Simulation summary

the anatase polymorph of TiO2 doped substitutionally with 1 Gd (for Ti) and interstitially with 1 H per 8 formula units (energetically most favorable arrangement found, stress-free cell (P1), referred to ideal anatase axes with a ≤ b, mechanically clamped single-domain response at 0 K) was studied in r2SCAN+rVV10 with PBEsol's Born charges and ε∞ (remark: this method missed its lab check; the cell is polar, so this may be a frozen ferroelectric's response), where its minimum principal static relative permittivity equals 24.0, its intermediate principal value of the static permittivity tensor equals 36.8 and its largest principal static dielectric constant equals 61.7.
Within DFT-PBEsol, perovskite SrHfO3 with 1 Ca for Hf and 1 O vacancy in 8 formula units (lowest arrangement found, stress-free, space group P1, pseudocubic axes a ≤ b ≤ c, single domain at 0 K and fixed strain) (remark: the same calculation in r2SCAN+rVV10 missed its lab check; the cell is polar, so this may be a frozen ferroelectric's response) is found to have a minimum principal static relative permittivity of 26.1, an intermediate principal value of the static permittivity tensor of 30.3 and a largest principal static dielectric constant of 40.4.
Within r2SCAN+rVV10 with PBEsol's Born charges and ε∞, a (110) superlattice of rock-salt MgO and BeO (7 and 1 cation planes in turn, stress-free, space group Pm, pseudocubic axes a ≤ b, single domain at 0 K and fixed strain) (remark: not checked against measurements; r2SCAN+rVV10 misses the rise in permittivity seen in real (Be,Mg)O films) is found to have a minimum principal static relative permittivity of 8.90, an intermediate principal value of the static permittivity tensor of 9.17 and a largest principal static dielectric constant of 9.90.
Within DFT-PBEsol, the perovskite compound CaHfO3 (film with -2% biaxial strain in the (111) plane, P21/c symmetry, pseudocubic frame with a ≤ b ≤ c, single-domain state at constant strain and 0 K) (remark: not checked against measurements) is found to have a minimum principal static relative permittivity of 23.5, an intermediate principal value of the static permittivity tensor of 24.0 and a largest principal static dielectric constant of 35.6.
Al-doped rutile TiO2 with 4 Al replacing Ti and 2 O vacancies per 12 formula units (one quasi-random cell, stress-free, space group Pm, the ideal rutile cell's axes a ≤ b, single domain at 0 K and fixed strain) was studied in r2SCAN+rVV10 with PBEsol's Born charges and ε∞ (remark: this method missed its lab check; undoped rutile TiO2 comes out much too soft), where its minimum principal static relative permittivity equals 32.2, its intermediate principal value of the static permittivity tensor equals 37.5 and its largest principal static dielectric constant equals 40.9.
perovskite SrTiO3 with 1 Zn for Ti and 1 O vacancy in 8 formula units (lowest arrangement found, stress-free, space group P1, pseudocubic axes a ≤ b ≤ c, single domain at 0 K and fixed strain) was studied in DFT-PBEsol (remark: the same calculation in r2SCAN+rVV10 missed its lab check; a very soft mode makes the permittivity uncertain along one axis; functionals disagree over twofold along one direction; the cell is polar, so this may be a frozen ferroelectric's response; omits the quantum motion that keeps real SrTiO3 non-polar), where its minimum principal static relative permittivity equals 192, its intermediate principal value of the static permittivity tensor equals 256 and its largest principal static dielectric constant equals 1230.
rutile-phase TiO2 with 1 substitutional Ge on the Ti sublattice per 8-formula-unit supercell ((001) film biaxially strained by +2%, C2/m structure, indexed on the parent rutile cell with a ≤ b, single domain, clamped at constant strain, 0 K) was studied in DFT (LDA) (remark: the same calculation in r2SCAN+rVV10 missed its lab check; functionals disagree on whether it's polar; undoped rutile TiO2 comes out much too soft), where its minimum principal static relative permittivity equals 85.1, its intermediate principal value of the static permittivity tensor equals 205 and its largest principal static dielectric constant equals 370.
perovskite CaTiO3 with 2 Ti replaced by Sn in a supercell of 8 formula units (one stress-free quasi-random supercell, space group: P21, pseudocubic axes: a ≤ b ≤ c, single domain, temperature: 0 K, strain: fixed) was studied in DFT (LDA) (remark: the same calculation in r2SCAN+rVV10 missed its lab check; functionals disagree over twofold along one direction; the cell is polar, so this may be a frozen ferroelectric's response; r2SCAN+rVV10 overestimates undoped CaTiO3's permittivity), where its minimum principal static relative permittivity equals 164, its intermediate principal value of the static permittivity tensor equals 202 and its largest principal static dielectric constant equals 403.
the anatase polymorph of TiO2 doped substitutionally with 1 La (for Ti) and interstitially with 1 Li per 8 formula units (energetically most favorable arrangement found, stress-free cell (P1), referred to ideal anatase axes with a ≤ b, mechanically clamped single-domain response at 0 K) was studied in DFT (LDA) (remark: the same calculation in r2SCAN+rVV10 missed its lab check; the cell is polar, so this may be a frozen ferroelectric's response), where its minimum principal static relative permittivity equals 23.7, its intermediate principal value of the static permittivity tensor equals 34.8 and its largest principal static dielectric constant equals 53.3.
perovskite BaTiO3 with 2 Ti replaced by Hf in a supercell of 8 formula units (one quasi-random cell, stress-free, space group Cm, pseudocubic axes a ≤ b ≤ c, single domain at 0 K and fixed strain) was studied in DFT-PBEsol (remark: the same calculation in r2SCAN+rVV10 missed its lab check; the cell is polar, so this may be a frozen ferroelectric's response), where its minimum principal static relative permittivity equals 26.3, its intermediate principal value of the static permittivity tensor equals 48.6 and its largest principal static dielectric constant equals 53.2.
rutile TiO2 ((111) film strained 25% of the way to the lattice of RhO2, space group Imma, the ideal rutile cell's axes a ≤ b, single domain at 0 K and fixed strain) was studied in DFT-PBEsol (remark: the same calculation in r2SCAN+rVV10 missed its lab check; its symmetry isn't settled; undoped rutile TiO2 comes out much too soft), where its minimum principal static relative permittivity equals 208, its intermediate principal value of the static permittivity tensor equals 245 and its largest principal static dielectric constant equals 660.
the perovskite compound GdScO3 (film orientation: (001), biaxial strain: 0%, space group: P21/m, axes: pseudocubic with a ≤ b, single domain, fixed strain, 0 K) was studied in DFT (LDA) (remark: not checked against measurements; functionals give different space groups), where its minimum principal static relative permittivity equals 21.1, its intermediate principal value of the static permittivity tensor equals 24.7 and its largest principal static dielectric constant equals 26.1.
the perovskite compound PbTiO3 ((001) film at -1% biaxial strain, space group Cm, pseudocubic axes a ≤ b, single domain at 0 K and fixed strain) was studied in DFT-PBEsol (remark: the same calculation in r2SCAN+rVV10 missed its lab check; functionals disagree over twofold along one direction; functionals give different space groups; the cell is polar, so this may be a frozen ferroelectric's response), where its minimum principal static relative permittivity equals 37.0, its intermediate principal value of the static permittivity tensor equals 299 and its largest principal static dielectric constant equals 329.
oxygen-deficient Al-doped rutile TiO2 (2 Ti-site Al and 1 O vacancy in 8 f.u.) (lowest-energy configuration found, (110) film epitaxially strained to MoO2, space group P1, ideal rutile axes with a ≤ b, single domain at 0 K and constant strain) was studied in r2SCAN+rVV10 with PBEsol's Born charges and ε∞ (remark: this method missed its lab check; the cell is polar, so this may be a frozen ferroelectric's response; undoped rutile TiO2 comes out much too soft), where its minimum principal static relative permittivity equals 24.7, its intermediate principal value of the static permittivity tensor equals 51.2 and its largest principal static dielectric constant equals 63.6.
Within r2SCAN+rVV10 with PBEsol's Born charges and ε∞, Al/F co-substituted rutile TiO2 (1 Ti-site Al and 1 O-site F per 8 f.u.) ((101) layer lattice-matched by strain to IrO2, lowest in energy of the arrangements tried, space group P1, parent rutile cell axes, single domain under constant strain at 0 K) (remark: this method missed its lab check; for one orientation of the dopants; undoped rutile TiO2 comes out much too soft) is found to have a minimum principal static relative permittivity of 66.3, an intermediate principal value of the static permittivity tensor of 86.1 and a largest principal static dielectric constant of 116.
SrTiO3 (perovskite, 8 f.u. cell, 6 Y in place of Sr, 6 Al in place of Ti) (one quasi-random cell, stress-free, space group Pm, pseudocubic axes a ≤ b ≤ c, single domain at 0 K and fixed strain) was studied in DFT-PBEsol (remark: the same calculation in r2SCAN+rVV10 missed its lab check; omits the quantum motion that keeps real SrTiO3 non-polar), where its minimum principal static relative permittivity equals 21.0, its intermediate principal value of the static permittivity tensor equals 23.9 and its largest principal static dielectric constant equals 27.2.
perovskite SrTiO3 with 6 Ba for Sr in 8 formula units (one quasi-random cell, stress-free, space group Cm, pseudocubic axes a ≤ b ≤ c, single domain at 0 K and fixed strain) was studied in DFT (LDA) (remark: the same calculation in r2SCAN+rVV10 missed its lab check; functionals disagree over twofold along one direction; the cell is polar, so this may be a frozen ferroelectric's response; omits the quantum motion that keeps real SrTiO3 non-polar), where its minimum principal static relative permittivity equals 81.1, its intermediate principal value of the static permittivity tensor equals 152 and its largest principal static dielectric constant equals 218.
TiO2 (rutile) ((110) film strained 25% of the way to the lattice of MoO2, space group Imma, the ideal rutile cell's axes a ≤ b, single domain at 0 K and fixed strain) was studied in DFT-PBEsol (remark: the same calculation in r2SCAN+rVV10 missed its lab check; undoped rutile TiO2 comes out much too soft), where its minimum principal static relative permittivity equals 146, its intermediate principal value of the static permittivity tensor equals 185 and its largest principal static dielectric constant equals 341.
perovskite SrTiO3 with 4 Sr replaced by Ca in a supercell of 8 formula units (one quasi-random cell, (110) film clamped to the lattice of SrRuO3, space group P1, pseudocubic axes a ≤ b, single domain at 0 K and fixed strain) was studied in DFT-PBEsol (remark: the same calculation in r2SCAN+rVV10 missed its lab check; the perovskite cell's tilts and polarity may come from its cation order; a very soft mode makes the permittivity uncertain normal to the film; functionals give different space groups; for one orientation of the dopants; the cell is polar, so this may be a frozen ferroelectric's response; omits the quantum motion that keeps real SrTiO3 non-polar), where its minimum principal static relative permittivity equals 38.9, its intermediate principal value of the static permittivity tensor equals 219 and its largest principal static dielectric constant equals 700.
Within r2SCAN+rVV10 with PBEsol's Born charges and ε∞, Sc/F co-substituted rutile TiO2 (1 Ti-site Sc and 1 O-site F per 8 f.u.) (minimum-energy arrangement among those tried, cell and ions relaxed to zero stress, Imm2, a ≤ b along the undistorted rutile axes, single-domain state, fixed cell, 0 K) (remark: this method missed its lab check; undoped rutile TiO2 comes out much too soft) is found to have a minimum principal static relative permittivity of 73.2, an intermediate principal value of the static permittivity tensor of 89.9 and a largest principal static dielectric constant of 138.
a rutile cell of 16 TiO2 formula units with 1 Ti replaced with Ca and 2 H inserted interstitially (lowest in energy of the configurations sampled, zero-stress P1 structure, undistorted rutile axes a ≤ b, monodomain at 0 K with strain held fixed) was studied in DFT (LDA) (remark: the same calculation in r2SCAN+rVV10 missed its lab check; the rutile cell can't hold a distortion that may lower it; undoped rutile TiO2 comes out much too soft), where its minimum principal static relative permittivity equals 84.7, its intermediate principal value of the static permittivity tensor equals 104 and its largest principal static dielectric constant equals 142.
Within DFT-PBEsol, rutile TiO2 with 1 C for Ti in 8 formula units (stress-free, space group Cm, the ideal rutile cell's axes a ≤ b, single domain at 0 K and fixed strain) (remark: the same calculation in r2SCAN+rVV10 missed its lab check; the cell is polar, so this may be a frozen ferroelectric's response; undoped rutile TiO2 comes out much too soft) is found to have a minimum principal static relative permittivity of 44.6, an intermediate principal value of the static permittivity tensor of 65.1 and a largest principal static dielectric constant of 102.
Within DFT (LDA), the perovskite compound CaZrO3 (epitaxial (110) film, in-plane biaxial strain of -2%, orthorhombic Pnma, pseudocubic a ≤ b, monodomain, 0 K, strain held fixed) (remark: not checked against measurements) is found to have a minimum principal static relative permittivity of 26.8, an intermediate principal value of the static permittivity tensor of 28.0 and a largest principal static dielectric constant of 35.6.
a rutile cell of 8 TiO2 formula units with 1 Ti replaced with Al and 1 H inserted interstitially ((101) layer lattice-matched by strain to RuO2, lowest in energy of the arrangements tried, space group P1, parent rutile cell axes, single domain under constant strain at 0 K) was studied in DFT-PBEsol (remark: the same calculation in r2SCAN+rVV10 missed its lab check; for one orientation of the dopants; undoped rutile TiO2 comes out much too soft), where its minimum principal static relative permittivity equals 74.8, its intermediate principal value of the static permittivity tensor equals 157 and its largest principal static dielectric constant equals 160.